At the CHGNet 0.3.0+D3(BJ) (machine-learned potential) level, Li₅HfP₃ [C2/c, #15] (-2.4% biaxial strain parallel to (001), zero out-of-plane strain) shows a strain energy per atom of 8.174 meV per atom and an average in-plane stress (tensile positive) of -3.325 GPa.

At the r2SCAN level, Pt₄GeSi₃ [Pmc2₁, #26] (+1% [010] uniaxial strain) shows a strain energy per atom of 0.786 meV per atom and a longitudinal stress in uniaxial tension (+) or compression (−) of 1.858 GPa.

According to CHGNet 0.3.0 (machine-learned potential), GaAlN₂ [Pmc2₁, #26] (-1% [010] uniaxial strain) has a strain energy per atom of 0.642 meV per atom and a longitudinal stress in uniaxial tension (+) or compression (−) of -1.761 GPa.

According to PBEsol, GaAl3N4 [Pm] (+2.25% biaxial strain in the (001) plane, other dimensions held) has a strain energy per atom of 15.14 meV per atom and an average in-plane stress (tensile positive) of 9.798 GPa.

According to PBE, Li₂F [P3̄m1, #164] (+0.8% [112̄0] uniaxial strain) has a strain energy per atom of 0.162 meV per atom and a longitudinal stress in uniaxial tension (+) or compression (−) of 0.514 GPa.

According to EAM (force field), NiCuAl [P3m1, #156] (ε_biax = +1.2% in the (101̄0) plane) has a strain energy per atom of 1.243 meV per atom and an average in-plane stress (tensile positive) of 1.272 GPa.

According to Tersoff (force field), GeSi₂ [P3m1, #156] (ε_biax = -0.8% in the (112̄0) plane) has a strain energy per atom of 1.642 meV per atom and an average in-plane stress (tensile positive) of -1.592 GPa.

According to PET-OMat-S (machine-learned potential), Ba₂ZnBiSb [Ima2, #46] (ε_biax = -1.2% in the (100) plane) has a strain energy per atom of 2.306 meV per atom and an average in-plane stress (tensile positive) of -0.840 GPa.